Calculated properties

compound, space group, system, theory, remark, result
corundum Al₂O₃, -, "diffusion of O-site N via O vacancies, 1- charge state", CCSD(T) embedded in RPA+, At the highest saddle the closed shell isn't the lowest electronic state; this method missed its lab check, three-dimensional diffusion barrier 5.35 eV
baddeleyite (ZrO₂), -, C–vacancy complex (C_O–Va_O), HSE06, -, metastable double donor level (+2/+1) above E_v 2.61 eV; metastable double donor level (+2/+1) below E_c 2.59 eV; metastable donor level (+1/0) above E_v 2.21 eV; metastable donor level (+1/0) below E_c 3.00 eV
rutile TiO₂, -, "interstitial C diffusion, 4+ charge state", RPA+ on HSE06's orbitals, this method missed its lab check, migration energy along the [0 0 1] direction 0.89 eV
BaMgNiF₆, P3̄1c, "(101̄0)-oriented surface, outermost layer half a layer of Ba₂F₄, subsurface MgNi", r2SCAN+U, -, offset of occupied surface levels above the VB edge 0.16 eV; onset of empty surface states below the bulk CB edge 0.84 eV; average surface stress (f_xx + f_yy)/2 (positive in tension) 0.1 N/m
Y5Si0.75Sn2.25, P63/mcm, random alloy, r2SCAN, -, volume 27.7 Å3/atom
Mg₄VO₅, I4/m, "(310)-oriented surface, outermost layer Mg₄VO₅, subsurface Mg₄VO₅, from the bulk band edges", r2SCAN+U, -, E_vac − E_CBM -0.15 eV
RbMnO₂, P1̄, "(010)-oriented surface, outermost layer Rb, subsurface Rb and 3 O, from the bulk band edges", r2SCAN+U, -, ionization potential (IP) 2.95 eV
LaCuS₂, P2₁/c, interstitial H (Hᵢ), HSE06, -, transition level (+1/-1) above E_v 1.20 eV; transition level (+1/-1) below E_c 0.99 eV
Nb, Im-3m, "(211) surface, ending in half a plane of Nb over Nb", r2SCAN, -, vertical relaxation of surface niobium (negative towards the centre of the slab) -0.30 Å
SrYF₅, C2/c, "substitutional S impurity at the F site (S_F), Wyckoff position 4e (0, 0.88, 0.25), at the chemical potential limit most favorable to the defect", r2SCAN with HSE06 band edges, further charges may be stable, "E_f(q = +3, E_F = E_VBM) -6.32 eV; E_f(q = +2, E_F = E_VBM) -3.27 eV; E_f(q = +1, E_F = E_VBM) -0.68 eV; E_f(q = 0, E_F = E_VBM) 3.10 eV; E_f(q = -1, E_F = E_VBM) 7.55 eV"
Ge3N4, P31c, "Ge vacancy, site 6c at 0.09 0.83 0.3", r2SCAN with HSE06 band edges, further charges may be stable, unpaired electron count at charge +2 0.00; unpaired electron count at charge 0 0.00; unpaired electron count at charge -1 1; unpaired electron count at charge -2 0.00; unpaired electron count at charge -3 1; unpaired electron count at charge -4 0.00
KGaH2, Cmcm, "neutral H vacancy, H-rich", r2SCAN, -, defect formation energy (no ionic relaxation) 1.03 eV; change in net magnetisation 1 μB
K₂CuP₄O₁₂, Cc, "(010)-oriented surface, outermost layer 2 O, subsurface 2 P, from the bulk band edges", r2SCAN, -, E_vac − E_CBM 6.36 eV
stillwellite-type BaBPO₅, -, "(112̄0)-oriented surface, outermost layer 2 O, subsurface BaP, 2 O and 2 B, from the bulk band edges", HSE06, -, E_vac − E_CBM 0.33 eV
BeGeAs₂, I4̄2d, "substitutional O impurity at the As site (O_As), at the defect's most favorable μ limit", r2SCAN with HSE06 band edges, -, midgap formation energy 3.84 eV
CoGeO3, C2/c, "(110) surface, ending in O over Co", r2SCAN+U, -, vertical relaxation of surface oxygen (negative towards the centre of the slab) 0.01 Å